First-principles data

reaction Cu(CH3C(O)CHC(CH2)O)(P(CH3)3)* → Cu(P(CH3)3)* + CH3C(O)CHC(CH2)O* on Al-terminated θ-CuAl2(001) / harmonic transition-state theory on optB88-vdW//rev-vdW-DF2 (remark: the same calculation in rev-vdW-DF2 missed its lab check on barriers; no saddle was found on the path; a reactant or product has no intact minimum) / log10 k_b (s⁻¹ per site, unit coverages) at 300 °C 3.6
CH₂CH(O)CHCH adsorbate on Ir(111) / optB88-vdW//rev-vdW-DF2 (remark: the same calculation in rev-vdW-DF2 missed its lab check) / ΔE_form with CH₄, H₂O and H₂ gases as the energy reference 3.84 eV
gas-phase ligand exchange CuI + SiH3N(CH3)2 → Cu(N(CH3)2) + SiH3I / collision-limit rate theory on ωB97M-V//ωB97X-D3(BJ) (remark: not checked against measurements; no saddle was found, and the real rate may be far lower; the pair may be trapped as a complex) / log10 of an upper limit on the reaction probability per collision at 100 °C in the high-pressure limit -23.2 / log10 of an upper limit on the reaction probability per collision at 200 °C in the high-pressure limit -18.2 / log10 of an upper limit on the reaction probability per collision at 300 °C in the high-pressure limit -15.0 / log10 of an upper limit on the reaction probability per collision at 400 °C in the high-pressure limit -12.7
HI adsorbed on hydroxylated anatase TiO2(001), with 4.7 terminal OH per nm², coverage 0.78 per nm², reacted: split into I (on Ti) and H (on O), 1 I-H bond opened / HSE06-D3//r2SCAN+rVV10 (remark: not checked against measurements; the real surface's reconstruction is left out; other products may be lower) / E_ads for reactive adsorption from the gas phase (negative if exothermic) -0.93 eV
amorphous oxide with a metal composition of In:Ga:Zn = 4:1:1, In atom (bonded to 5 O and 1 H; to 6 O without the defect; 2.32 Å from the defect) at an O vacancy holding one H (charge +1; as H on metal; the missing O was bonded to 2 In and 2 Ga; nearest metals Ga at 1.8 Å, Ga at 2.0 Å, In at 2.3 Å, In at 2.4 Å and Ga at 3.4 Å) / r²SCAN (remark: such values missed their lab check, which had only other elements; a learned potential made the glass) / ¹¹⁵In C_Q 128 MHz / EFG asymmetry parameter η 0.37
Cl⁺ + Sb + 2e⁻ channel in the electron ionization of gas-phase SbCl / r2SCAN-D4//ωB97X-D3(BJ) (remark: not checked against measurements) / 0 K thermochemical limit for the reaction 16.25 eV
monoclinic (P21/c) ZrO2 with Sc on 6.25% of the cation sites and compensating vacancies on 1.56% of the O sites, stress-free, one quasi-random Zr30Sc2O63 cell / HSE06 on r2SCAN+rVV10 geometries (remark: not checked against measurements) / top of the occupied states relative to that of the polar Pca2_1 phase, anion-aligned 0.01 eV / ΔE_C relative to the polar Pca21 phase (aligned at the anions) 0.02 eV
AlCl₃ on bare alpha-Al₂O₃(0001), molecular adsorption, coverage 0.73 nm⁻² / ωB97M-V//r2SCAN+rVV10 (remark: not checked against measurements) / adsorption energy relative to ½ Al₂Cl₆ -4.98 eV
Ge(100) 2×1 with both atoms of every dimer bearing one Cl, etch step (*Ge)2GeCl2 + Cl(g) → (*Ge)GeCl3 + *Ge• (Cl• breaking the Ge-Ge back bond; once the site has reacted with 1 Cl2), surface unit cell of 1.28 nm² / RPBE//r2SCAN+rVV10 (remark: not checked against measurements; includes the strain of a crowded layer; without the halogen atom's spin-orbit coupling) / binding energy of the reactant on the surface before reaction (negative if bound) -0.13 eV
β-Si₃N₄(0001) slab terminated by 6.0 NH₂ and 6.0 NH per square nanometer of surface, Cl atom (in ClHSi; bonded to Si) of the adsorbed product of the step N-SiH2Cl* + H → N-SiHCl* + H2 (earlier: SiH2Cl2 binds at N-H and loses Cl as HCl), at a coverage of 0.67/nm² / HSE06 ΔSCF on r2SCAN+rVV10 geometries (remark: not checked against measurements; the product may have lower forms) / Cl 2p3/2 core-electron binding energy shift (ΔCEBE) relative to Cl bound to Si in an isolated SiH₂Cl₂ molecule -2.57 eV
polar Pca2₁ phase of ZrO₂ with 3.12 cat.% Ba and compensating vacancies on 1.56% of O sites, epitaxially strained to the (001) plane of the polar phase at 0% biaxial strain, in its own lowest-energy orientation, single Zr₃₁BaO₆₃ SQS / r2SCAN+rVV10 / unit-cell volume per cation site 34.22 Å^3 / half the trace of the in-plane stress tensor (tensile positive) 0.0 GPa
initially bare Mo(110), after adsorbing 1.2 N per nm², reaction 1/2 N2(g) → N(surface), 0.84 nm² cell / RPBE//r2SCAN+rVV10 (remark: r2SCAN+rVV10 missed its lab check) / mean energy of reaction for building up this coverage from zero -1.30 eV
column-ordered Sc-substituted GaN (33.3% of cations, whole columns along c) in the layered hexagonal structure with the buckling fixed at zero, Ga₃₂Sc₁₆N₄₈ supercell, zero stress / GGA-PBEsol / a 3.454 Å / c 4.532 Å
methylated amorphous SiO2 (a model of SiOCH), with 2.8 Si-CH3 and 1.4 OH per nm², reaction PhPO3H2 → C6H6O3P* + H* (by O-H scission, opening one of the surface's Si-O bonds; PhPO3H2 = phenylphosphonic acid), 1.45 nm² cell, gas at 10 Pa / transition-state theory on optB88-vdW//r2SCAN+rVV10 (remark: r2SCAN+rVV10 missed its lab check on sticking probabilities; a lower path may exist; one patch of a glass that a learned potential made; the slab may have a lower form; with estimated vibrations) / log k (base 10, k in s⁻¹) for the surface reaction from the adsorbed state at 250 °C -4.2
β-gallium oxide in C2/m, no. 12, substitutional copper on the gallium site, 6-coordinate Ga site, mean Ga–O bond length 2.00 Å, spin-only moments 3 μB (charge +1) and 2 μB (charge 0) / HSE (remark: the host also self-traps holes; from an extrapolated curve; such barriers missed their lab check, and real ones can be far lower) / nonradiative hole capture barrier in the Marcus approximation, charge state 0 before capture 0.12 eV
wurtzite gallium nitride, substitutional fluorine on the nitrogen site paired with substitutional oxygen on the nitrogen site, global-minimum configuration found for each charge state / r²SCAN (remark: not checked against measurements) / lowest principal value of the defect elastic dipole, q = +1, Fermi energy at the valence-band maximum (expansion positive) -2.7 eV / elastic dipole P_mid (intermediate eigenvalue, positive for outward expansion of the crystal), charge +1, E_F = VBM 9.3 eV / most positive principal value of the elastic dipole tensor for charge state +1, Fermi level pinned at the VBM (positive for an expansive defect) 15.8 eV
amorphous In-Ga-Zn oxide (In:Ga:Zn = 3:1:2), O atom (bonded to 2 In, 1 Ga and 1 Zn; 2.79 Å from the defect) at interstitial H (charge -1; as a hydroxyl; nearest metals Zn at 2.3 Å, Ga at 2.4 Å, Zn at 2.7 Å, In at 2.8 Å and Ga at 2.8 Å) / LAK on r2SCAN geometries (remark: such values missed their lab check; a learned potential made the glass; it may ionize in a larger cell; metals trap two of the electrons, and in HSE06 such forms are almost never as stable as charge +1; includes a lasting rearrangement of the glass) / ¹⁷O quadrupole coupling C_Q (eQV_zz/h) 3.22 MHz
amorphous In-Ga-Zn oxide (In:Ga:Zn = 1:3:2), O atom (bonded to 1 In, 1 Ga and 1 Zn; 2.86 Å from the defect) at interstitial H (charge +1; as a hydroxyl; nearest metals Zn at 2.4 Å, Zn at 2.5 Å, In at 2.6 Å, Ga at 2.6 Å and In at 2.7 Å) / r²SCAN (remark: not checked against measurements; a learned potential made the glass; without the cell's charged background, about 0.2 eV higher per unit of positive charge; with the core hole its sign may differ) / O 1s binding energy shift in the initial-state approximation, relative to the O mean in the pristine film -0.49 eV / initial-state ΔBE(O 1s) vs. the same atom without the defect 0.00 eV
B-Nb2O5 in C2/c, interstitial As, with the pure elements as reservoirs / r2SCAN with HSE06 band edges (remark: a lower state may be missing; an unsure finite-size correction; not checked against measurements) / formation energy with the Fermi level at midgap -1.76 eV / preferred defect charge q with the electron chemical potential at mid-gap 5 e
V_O defect in the interface region of a-SiO₂ on a-InGaZnO₄, interface model 2, z = 4.4 Å into a-SiO₂ (z = 0 at interface 2), bonding neighbors: 2 Si, E_F = 0 at the a-InGaZnO₄ VBM, O₂ molecules as chemical potential reference / HSE (remark: one site in one model; not checked against measurements) / defect formation energy E_f for q = +2 1.88 eV / defect formation energy E_f for q = +1 4.61 eV / defect formation energy E_f for q = 0 5.13 eV
gas-phase ion-pair formation e⁻ + In(EtCp)Me2 → InMe2⁺ + EtCp⁻ + e⁻ / ωB97M-V//ωB97X-D3(BJ) (remark: not checked against measurements) / 0 K thermochemical limit for the reaction 6.69 eV
rebonded SB steps on clean Si(001)-(2×1), reaction SiH2Cl2(g) → SiHCl2* + H* (dissociative adsorption) at two neighbouring rebonded atoms at a step's foot (bare Si and bare Si), surface cell area 4.73 nm² / transition-state theory on r2SCAN+rVV10 (remark: this method missed its lab check on barriers; the steps were kept buckled, though a level form with spins is lower in some methods) / decadic logarithm of the rate per available site in 1/s, from the gas phase over the barrier, at 1 Torr and 400 °C 4.0 / decadic logarithm of the rate per available site in 1/s, from the gas phase over the barrier, at 1 Torr and 600 °C 3.4 / decadic logarithm of the rate per available site in 1/s, from the gas phase over the barrier, at 1 Torr and 800 °C 3.1 / decadic logarithm of the rate per available site in 1/s, from the gas phase over the barrier, at 1 Torr and 1000 °C 3.0 / lg(k/s⁻¹), adsorbed state → TS, at 400 °C 10.7 / lg(k/s⁻¹), adsorbed state → TS, at 600 °C 11.0
single gas-phase pair of neutral Ca and Ti atoms, lowest-lying state found, classical elastic scattering, repulsive part of the interaction, Ti initially at rest, vs. Ca lab kinetic energy / scalar-relativistic r2SCAN (remark: not checked against measurements) / nuclear stopping cross-section S_n(E) at E = 184 eV 305 eV Å² / nuclear stopping cross-section S_n(E) at E = 551 eV 526 eV Å² / nuclear stopping cross-section S_n(E) at E = 1837 eV 877 eV Å² / nuclear stopping cross-section S_n(E) at E = 5512 eV 1210 eV Å²
interstitial H near the interface of HfO2 on Si(001), 0.6 Å into the Si from interface 1, the upper (001) face of Si against HfO2, bonded to 1 O at charge +1, bonded to 1 Hf + 1 Si at charge -1 / HSE (remark: one site in one model; one charge is only metastable; its depth differs with its charge; this method missed its lab check) / trap energy E_T − E_V for the +1/0 transition, referenced to the Si valence band 2.19 eV / trap depth below the Si conduction band, +1/0 transition -1.06 eV / +1/0 CTL referenced to the VBM of amorphous HfO₂ 4.36 eV / thermodynamic transition level (+1/0), energy below the conduction band minimum of amorphous HfO₂ 1.19 eV / trap energy E_T − E_V for the +1/-1 transition, referenced to the Si valence band 1.34 eV / trap depth below the Si conduction band, +1/-1 transition -0.21 eV